Calculated properties

crystal & space group & system & theory & work function [eV] \\
\hline
TiW4(100) surface & I4/m & 10.6 Å thin film & DFT-LDA & 4.2 \\
MgPt2Zn2Ga2(11-20) surface & R-3m & 6.5 Å thin film & HSE & 4.4 \\